First-principles data

## rocksalt PbSe, Mg interstitial (Mg_i)
DFT-HSE06 results
remark: a further charge may be stable; a lower state may be missing; this method missed its lab check
highest stable defect charge state: 2 e
lowest stable net charge: 0.00 e

## Aurivillius-phase SrBi2Ta2O9 (Cmc21), interstitial B
r²SCAN with HSE06 band edges results
remark: a lower state may be missing; a further charge may be stable
highest stable defect charge state: 3 e
lowest stable net charge: 0.00 e

## MgAl2O4 spinel, Y incorporated on the Mg sublattice (YMg)
r²SCAN with HSE06 band edges results
remark: a further charge may be stable; this method missed its lab check
highest stable defect charge state: 1 e
lowest stable net charge: 0.00 e

## zincblende GaP, Bi incorporated on the P sublattice (BiP)
DD-RSH-CAM results
highest stable defect charge state: 1 e
lowest stable net charge: 0.00 e

## AlSb (F-43m), Bi on Al's site
r²SCAN+rVV10 with HSE06 band edges results
remark: a charge may not be stable
highest stable defect charge state: 2 e

## zincblende InSb, Li incorporated on the In sublattice (LiIn)
DFT-HSE06 results
remark: a further charge may be stable; this method missed its lab check
highest stable defect charge state: 0.00 e
lowest stable net charge: -2 e

## Hf1 O4 Zr1 (P2_1), Er incorporated on the Hf sublattice (ErHf), an ordered alloy
DFT-HSE06 results
remark: not checked against measurements
highest stable defect charge state: 1 e
lowest stable net charge: -1 e

## Cd1 Mg3 Te4 (P-43m), Pd incorporated on the Mg sublattice (PdMg), an ordered alloy
DFT-HSE06 results
highest stable defect charge state: 1 e
lowest stable net charge: -2 e